1. tetragonal NbZrPb₂O₆ in P4/mmm, uniaxial [001] strain of -2.25%, laterally clamped: DFT-PBE mean NN distance 2.204 Å, smallest first-neighbour distance of lead 2.893 Å, maximum first-shell Pb–neighbour separation r_max 2.925 Å